Crystal & System & Functional & Remark & Result \\
\hline
an As dangling bond (backed by one Al, one Ga and one In) near the interface of Al2O3 on As-terminated In0.5Ga0.5As(001) & 1.1 Å into the In0.5Ga0.5As from interface 1, the upper As-terminated (001) face of In0.5Ga0.5As against Al2O3, total charge 0, reaction: As-H + H2O → As-OH + H2 & r²SCAN+rVV10 & one path at one site in one model; an end point may not be fully relaxed; may include a change elsewhere in the stack; not checked against measurements & energy of the initial state relative to the neutral passivated site alone and H2O in the gas -0.17 eV \\
•Si≡(Ge,O,Si) dangling bond near the interface of the HfO2/SiO2/Si0.5Ge0.5(001) stack with the Si0.5Ge0.5 strained to Si & 0.4 Å into the Si0.5Ge0.5 from interface 4, the lower (001) face of Si0.5Ge0.5 against SiO2, total charge 0, reaction: Si-H + H2O → Si-OH + H2 & RPBE & one path at one site in one model; not checked against measurements & energy of the initial state relative to the neutral passivated site alone and H2O in the gas -0.68 eV; energy of the transition state relative to the neutral passivated site alone and H2O in the gas 1.55 eV \\
gallium dangling bond back-bonded to three nitrogen atoms near the interface of SiO2 on polar GaN faces & 0.7 Å into the GaN from interface 1, the Ga face, (0001), of GaN against SiO2, total charge 0, reaction: among the atoms of Ga-F + H2O, a step that breaks Ga-O, Ga-F and O-H and forms Ga-O, Ga-O and F-H & HISS & one path at one site in one model; an end point may not be fully relaxed; may include a change elsewhere in the stack; not checked against measurements & energy of the initial state relative to the neutral passivated site alone and H2O in the gas -1.48 eV; energy of the final state relative to the neutral passivated site alone and H2O in the gas 0.08 eV \\
near-interface Si dangling bond backed by three O, SiO2 on Si0.75Ge0.25(110) strained to Si & 4.3 Å into the amorphous SiO2 from interface 2, total charge 0, reaction: Si-H + H2O → Si-OH + H2 & HSE & one path at one site in one model; may include a change elsewhere in the stack; not checked against measurements & energy of the initial state relative to the neutral passivated site alone and H2O in the gas 0.57 eV; energy of the transition state relative to the neutral passivated site alone and H2O in the gas 1.46 eV; energy of the final state relative to the neutral passivated site alone and H2O in the gas -0.63 eV \\
SiO2 on Si0.5Ge0.5(001) strained to the silicon lattice & Si dangling bond (backed by two Si and one Ge, a centre of the Pb family) near the interface, 0.9 Å into the Si0.5Ge0.5 from interface 1, total charge 0, reaction: Si-F + H2O → Si-OH + HF & r²SCAN+rVV10 & one path at one site in one model; the reactants have a lower arrangement; not checked against measurements & energy of the initial state relative to the neutral passivated site alone and H2O in the gas -0.26 eV \\